Simulation summary

We ran PBE on thortveitite-type zinc pyrovanadate and found that its reciprocal of the direction-averaged inverse hole effective mass is 1.892 m_0.

When lithium indium sulfide [P3m1] is calculated with PBEsol, the reciprocal of the direction-averaged inverse hole effective mass is 0.797 m_0, the arithmetic mean of the Voigt and Reuss shear moduli is 14.36 GPa, the aggregate Young's modulus Y (VRH) is 38.10 GPa, the C11 is 69.80 GPa and the C12 is 35.77 GPa.

We ran LAK on O8 Si3 Ti1 [C2/m] and found that its reciprocal of the direction-averaged inverse hole effective mass is 1.523 m_0.

We ran GLLB-SC on h-boron nitride (remark: doubtful) and found that its reciprocal of the direction-averaged inverse hole effective mass is 1.092 m_0.